Computed values

When the etch step *MoI2 + *I → MoI3(g) (the Mo is an adatom, and takes I from the terrace) on Mo(110) bearing 0.9 terrace I per nm² (1.12 nm² cell) is calculated with transition-state theory on RPBE//r2SCAN+rVV10 (remark: not checked against measurements; the products lie above the transition state), the log10(k/s⁻¹) for barrier crossing at 25 °C is 6.7, the log10(k/s⁻¹) for barrier crossing at 250 °C is 9.1 and the log10(k/s⁻¹) for barrier crossing at 600 °C is 10.4. When the divacancy (V_Ge–V_Ge) in diamond-cubic germanium (at the measured lattice, charge -3, spin 1/2, about C1 symmetry, nucleus: Ge with 3 Ge at 2.49 to 2.53 Å, 4.28 Å from the atom with the most spin) is calculated with PBEsol on HSE06 geometries (remark: probably depends on the cell's size; sensitive to the k-mesh; rough, as it's sensitive to the k-mesh; the isotropic part lacks core polarization), the isotropic ⁷³Ge hyperfine constant is -11.5 MHz and the ⁷³Ge axial hyperfine parameter b (defined by A∥ = a + 2b) is -0.94 MHz. When an O atom (bonded to 1 In and 2 Ga; 3.76 Å from the defect) at interstitial H (charge +1; as a hydroxyl; nearest metals Ga at 2.4 Å, Ga at 2.5 Å, In at 2.7 Å, Ga at 2.8 Å and Ga at 3.0 Å) in amorphous indium-gallium oxide (1:5 In:Ga) is calculated with r2SCAN meta-GGA (remark: not checked against measurements; a learned potential made the glass; without the cell's charged background, about 0.2 eV higher per unit of positive charge; with the core hole its sign may differ), the O 1s binding energy shift in the initial-state approximation, relative to the O mean in the pristine film is 0.24 eV and the O 1s binding energy shift in the initial-state approximation, relative to the same atom without the defect is 0.01 eV. When SF4 adsorbed on bare cubic TaN(100), distorted (coverage 0.65 per nm², reacted: split into S (on Ta) and 4 × F (on Ta), 4 S-F bonds opened) is calculated with rev-vdW-DF2 (remark: the same calculation in r2SCAN+rVV10 missed its lab check; the thin slab distorts; the surface is metastable, as it has a lower form), the reactive adsorption energy E_ads vs. gas-phase adsorbate (more negative = stronger binding) is -12.38 eV. We ran PBE0-D3(BJ) on gaseous Sc(NMe2)3 and found that its μ is 0.00 D, its ε_HOMO is -5.62 eV, its calculated HOMO-LUMO energy gap is 4.54 eV, its zero-point vibrational energy (ZPVE) is 638.2 kJ mol⁻¹, its standard molar entropy at 298 K is 514 J/(mol K) and its harmonic IR peak position of the most intense band is 2952 cm-1. We ran HSE06 on r2SCAN+rVV10 geometries on TiO2 in the rutile structure ((110) film at +3% biaxial strain, space group Ima2) (remark: not checked against measurements) and found that its calculated electronic band gap is 3.52 eV. We ran r2SCAN+rVV10 on orthorhombic Pca21 ZrO2 in which La takes 12.5% of the metal sites by filling one adjacent metal plane after another normal to the a axis and 3.12% of the O atoms are removed to balance the charge (stress-free, Zr28La4O62 cell, single domain, axis 1 the long one and 3 along the polarization as counted from fluorite) (remark: not checked against measurements; a more distorted form of the stress-free polar phase is lower) and found that its d33 piezoelectric coefficient is -0.5 pm/V, its d31 piezoelectric coefficient is 0.5 pm/V, its d32 piezoelectric coefficient is -8.0 pm/V, its d15 piezoelectric coefficient is -2.4 pm/V, its d24 piezoelectric coefficient is 6.3 pm/V and its clamped-film piezoelectric coefficient d33,f along c is -2.61 pm/V. When the tetragonal P42/nmc phase of ZrO2 with 6.25% of its cations replaced by La, one adjacent cation plane after another along the c axis of the polar phase, and 1.56% of its O atoms removed for charge neutrality (stress-free, Zr30La2O63 cell) is calculated with DFT (PBEsol) (remark: not checked against measurements), the shortest edge length of the pseudo-cubic unit cell is 5.106 angstrom, the bpc (apc ≤ bpc ≤ cpc) is 5.111 angstrom and the long-axis lattice parameter of the pseudocubic cell is 5.180 angstrom. When the gas-phase ligand exchange MoBr4 + Si2H6 → MoHBr3 + SiH3SiH2Br is calculated with PBE0-D3(BJ)//ωB97X-D3(BJ) (remark: not checked against measurements), the activation enthalpy at 298 K relative to the separated reactants on the triplet surface is 79.0 kJ mol⁻¹. When the gas-phase dissociative ionization e⁻ + MoCpBr2 → MoBr2 + Cp⁺ + 2 e⁻ is calculated with B2GP-PLYP-D3(BJ)//ωB97X-D3(BJ) (remark: not checked against measurements), the thermodynamic threshold energy at 0 K is 12.21 eV. We ran harmonic transition-state theory on r2SCAN+rVV10//rev-vdW-DF2 on the elementary step BNB* + * → BN* + B* on Ir(111) (remark: the same calculation in rev-vdW-DF2 missed its lab check on barriers) and found that its log10(kf/s⁻¹) at 200 °C is -4.2, its log10(kf/s⁻¹) at 300 °C is -1.2, its log10(kf/s⁻¹) at 400 °C is 1.0 and its common logarithm of the rate constant of the back reaction in s⁻¹ per site, at 300 °C and unit coverages is 5.9. We ran rev-vdW-DF2 on the Si-terminated HfSi(210) slab with CH3C adsorbed (bulk axes b < c < a) and found that its Bader charge on the adsorbate (net) is -1.47 e, its change in work function due to adsorption of one adsorbate per 1.07 nm² is -0.19 eV and its ω_max of the adsorbate (harmonic) is 2976 cm-1. We ran r2SCAN with semicore states on an O atom (bonded to 3 Ga at 1.83 to 1.93 Å) in amorphous Ga2O3 (defect-free, quenched sample 4) (remark: such values missed their lab check; a learned potential made the glass) and found that its ¹⁷O quadrupole coupling constant (C_Q) is 4.87 MHz. We ran r2SCAN meta-GGA on the recoil ejection of Cl from the surface of HCl-treated Si(111) (starting termination of one H per top Si, uptake of 1.7 HCl per nm²) (kick along the outward normal to the Cl atom, which has 1 Cl-Si bond to the surface and lies 0.26 Å below the highest atom, 1.15 nm² cell at 0 K) (remark: this method missed its lab check on differences between elements' cohesive energies) and found that its E_removal (neutral Cl to infinite separation, unrelaxed) is 4.16 eV. When D022 titanium trialuminide (#139) (r2SCAN structure) is calculated with LAK, the specific Sharvin conductance, (001) plane is 0.501 ×10¹⁵ S/m², the specific Sharvin conductance, (100) plane is 0.550 ×10¹⁵ S/m², the specific Sharvin conductance, (110) plane is 0.495 ×10¹⁵ S/m², the specific Sharvin conductance, (101) plane is 0.546 ×10¹⁵ S/m² and the specific Sharvin conductance, (111) plane is 0.505 ×10¹⁵ S/m². When the jump of one solute Nb atom into a neighboring Ag vacancy in Ag (Fm-3m) (2.9 Å jump with fractional vector 0, 0.5, 0.5) is calculated with RPBE (remark: not checked against measurements; not relaxed in its magnetic state), the activation barrier for the jump is 0.70 eV. When (Y, Ta) co-doped monoclinic ZrO2 (P21/c) with 6.25% Y and 6.25% Ta on the cation sites (clamped to the polar phase's (001) plane at +2% biaxial strain, in its own lowest orientation, one quasi-random Zr28Y2Ta2O64 cell) is calculated with r2SCAN meta-GGA (remark: not checked against measurements), the energy above the polar Pca2_1 film is -74.4 meV per formula unit. We ran HISS on a defect pair of Li substituting for Zn and a vacancy on the In sublattice (Li_Zn–V_In) in InGaZnO4 (IGZO) (#10) (with its cations ordered, on the In site with 6 O neighbours at a mean 2.19 Å, net spin 1 μB at charge -1 and 2 μB at charge -2, in a metastable form at charge -1) (remark: may be a broken-symmetry spin state; one charge is never the lowest (negative U); such values missed their lab check) and found that its Franck–Condon relaxation energy in charge state -1 after a vertical transition from charge state -2 is 1.18 eV, its electron–phonon coupling strength (Huang–Rhys factor) in charge state -1, from the geometry of charge state -2 is 35, its effective phonon energy at charge -1, -1/-2 configuration coordinate is 29 meV, its Franck–Condon relaxation energy in charge state -2 after a vertical transition from charge state -1 is 1.52 eV, its electron–phonon coupling strength (Huang–Rhys factor) in charge state -2, from the geometry of charge state -1 is 43 and its effective phonon energy at charge -2, -1/-2 configuration coordinate is 32 meV. When the elementary step SiCl4* → SiCl3* + Cl* at the Co/Si-terminated (100) surface of CoSi is calculated with harmonic transition-state theory on RPBE//rev-vdW-DF2, the common logarithm of the rate constant of the back reaction in s⁻¹ per site, at 300 °C and unit coverages is -3.1 and the reactive sticking coefficient at 300 °C (log10) is -13.2. We ran HSE06 ΔSCF on r2SCAN+rVV10 geometries on a surface O atom (bonded to 2 Sn; level with the surface's top heavy atom; one of 6 alike) of bare SnO2 rutile (110) surface (remark: its lab check passed, but had no case like this) and found that its O 1s binding energy (referenced to the vacuum level, calibrated to one measured line) is 535.42 eV and its oxygen 1s core-electron binding energy shift (ΔCEBE) from the same level in the substrate is -1.59 eV. We ran rev-vdW-DF2 on the band of the less bonded N-H stretch of hydrogen-bonded NH2 bonded to Ga (3 modes per cell) on GaN(0001), with NH2 on three in four of the top Ga atoms and NH3 on the rest (1.0 nm² cell) (remark: not checked against measurements; the slab has an unscreened polarization field) and found that its infrared intensity per cell for polarization perpendicular to the surface is 0.0 km/mol. When Gd on a lattice site (Gd_C) in C (carbon) (#227) (charge -1) is calculated with r2SCAN + T-matrix (remark: not checked against measurements), the resonance frequency for phonon scattering is 3.3 THz. When a Si dangling bond (backed by three Si, a centre of the Pb family) near the interface of nitrided-SiO2/Si(110) (0.8 Å into the Si from interface 1, Fermi level at the VBM of Si, against H2 molecules) is calculated with HISS (remark: one site in one model; not checked against measurements), the defect formation energy at charge +1, measured from the H-passivated configuration of the site is 1.04 eV, the defect formation energy at charge 0, measured from the H-passivated configuration of the site is 1.21 eV and the defect formation energy at charge -1, measured from the H-passivated configuration of the site is 2.52 eV. When the gas-phase ligand exchange MoO2I2 + SiH(CH3)3 → MoH(O)2I + SiI(CH3)3 is calculated with transition-state theory with Eckart tunneling on r2SCAN-D4//ωB97X-D3(BJ) (remark: not checked against measurements), the log₁₀ of the rate coefficient in cm³ molecule⁻¹ s⁻¹ at 100 °C in the high-pressure limit is -27.2, the log₁₀ of the rate coefficient in cm³ molecule⁻¹ s⁻¹ at 200 °C in the high-pressure limit is -24.6, the log₁₀ of the rate coefficient in cm³ molecule⁻¹ s⁻¹ at 300 °C in the high-pressure limit is -22.9 and the log₁₀ of the rate coefficient in cm³ molecule⁻¹ s⁻¹ at 400 °C in the high-pressure limit is -21.7.